{"compound": "ordered Mg0.5Zn0.5O", "space_group": "Pmc21, #26", "system": "(0 1 0) surface, 11.4 Å film", "method": "revPBE+D3(BJ)", "remark": "doubtful: it includes the strain energy of another functional's geometry", "surface energy σ [J m-2]": 1.52}
{"compound": "InGaAl3As5", "space_group": "R3m", "system": "Zn substituting for In, 1 in 4", "method": "r2SCAN", "substitutional energy [eV]": 0.34}
{"compound": "SrMgCuSb2", "space_group": "P3m1", "system": "(11-20) surface, 4.4 Å film", "method": "PBEsol", "average distance from each atom to its closest neighbor [Å]": 2.705, "extent of the slab's atomic coordinates along the surface normal [Å]": 2.952, "minimum nearest-neighbour distance [Å]": 2.558}
{"compound": "CaF2", "space_group": "Pnma", "system": "(010) surface, 5.3 Å film", "method": "PBEsol", "conduction band minimum below the vacuum level [eV]": 1.55}
{"compound": "NaAg2", "space_group": "Fd-3m, #227", "system": "neutral Na vacancy, 24-atom cell, Na-rich", "method": "PBEsol", "formation enthalpy [eV]": 1.27}
{"compound": "WMo3", "space_group": "P4/mmm", "system": "(110) surface, 4.5 Å film", "method": "PBE", "electronic density of states near the Fermi level (within about 0.2 eV) [states/eV per atom]": 0.948}
{"compound": "In3Al2GaN6", "space_group": "Cm, #8", "system": "substitutional C impurity at the N site (site 4 of 4), 1 in 24", "method": "r2SCAN", "remark": "doubtful: it includes the strain energy of another functional's geometry", "substitutional energy [eV]": 3.78}
{"compound": "FeB-type HfSi", "space_group": "Pnma", "system": "(100) surface, 6.9 Å film", "method": "r²SCAN+rVV10", "work function [eV]": 2.91}
{"compound": "tetragonal rutile tin(IV) oxide", "system": "substitutional Bi impurity at the Sn site, under +3% of biaxial strain in the (001) plane, 1 in 8", "method": "WC", "calculated maximum gap around the Fermi energy [eV]": 0.540, "calculated E_LUMO − E_HOMO [eV]": 0.000, "lab value": "undoped SnO2 (P42/mnm): band gap 3.5 eV (approximate)"}
{"compound": "Fe2CoMn", "space_group": "P4/mmm, #123", "system": "(1 1 0) surface, 3.9 Å film", "method": "r2SCAN", "electronic density of states near the Fermi level (within about 0.2 eV) [states/eV per atom]": 0.911, "spin polarization near the Fermi level [%]": -63.11, "largest on-site spin moment [μB]": 3.595}
{"compound": "GeSiCSn", "space_group": "R3m", "system": "(11-20) surface, 9.3 Å film", "method": "PBE", "work function [eV]": 4.47}
{"compound": "zinc aluminate spinel", "space_group": "Fd-3m, #227", "method": "mBJ", "calculated maximum gap around the Fermi energy [eV]": 6.018, "calculated E_LUMO − E_HOMO [eV]": 6.018}
{"compound": "Sn2GeSi5", "space_group": "Amm2", "method": "PET-OMat-S (machine-learned potential)", "atomic volume [Å3/atom]": 24.3}
{"compound": "CuAl2-type Zr2Fe", "system": "(1 0 1) surface, 6.3 Å film", "method": "r2SCAN", "work function [eV]": 3.80}
{"compound": "marcasite-type nickel diantimonide", "system": "(1 0 0) surface, 5.2 Å film", "method": "PBE", "surface energy σ [J m-2]": 1.08}
{"compound": "HfSn3O8", "space_group": "P2/m, #10", "system": "neutral O vacancy (site 2 of 4), 24-atom cell, from the pure elements", "method": "PBEsol", "remark": "doubtful: it includes the strain energy of another functional's geometry", "formation enthalpy [eV]": 3.91}
{"compound": "RhCo", "space_group": "R-3m", "system": "(11-20) surface, 5.2 Å film", "method": "PET-OMat-S (machine-learned potential)", "surface energy σ [J m-2]": 2.31}
{"compound": "V3GeN", "space_group": "Cmcm, #63", "system": "(1 1 0) surface, 11.5 Å film", "method": "r2SCAN", "average distance from each atom to its closest neighbor [Å]": 2.047, "extent of the slab's atomic coordinates along the surface normal [Å]": 10.59, "minimum nearest-neighbour distance [Å]": 1.840}
{"compound": "RuRh", "space_group": "P-6m2, #187", "system": "(11-20) surface, 6.7 Å film", "method": "RPBE", "electronic density of states near the Fermi level (within about 0.2 eV) [states/eV per atom]": 1.498}
{"compound": "CuAlSnO4", "space_group": "Imma", "method": "LDA", "total magnetic moment per atom [μB per atom]": 0.00}
{"compound": "ordered Ga0.8Al0.2P", "space_group": "R3m, #160", "method": "PBEsol", "calculated minimum direct band gap [eV]": 1.737}
{"compound": "ordered Si0.5Sn0.5", "space_group": "Ama2, #40", "system": "neutral Sn vacancy (next to 2 Si and 2 Sn), 48-atom cell", "method": "PBEsol", "electronic density of states near the Fermi level (within about 0.4 eV) [states/eV per atom]": 0.402}
{"compound": "La2YScO6", "space_group": "R3, #146", "method": "AM05", "formation enthalpy [eV per atom]": -3.52}
{"compound": "Cd2Zn3SeTe4", "space_group": "Cm, #8", "system": "neutral Zn antisite on the Cd site (next to 3 Se and 1 Te), 30-atom cell", "method": "HSE03", "calculated maximum gap around the Fermi energy [eV]": 1.197, "calculated E_LUMO − E_HOMO [eV]": 1.197}